First-principles data

formula & space group & method & E_f [eV/atom] \\
\hline
ScTi₂N₂ & C2/m & r²SCAN & -1.6 \\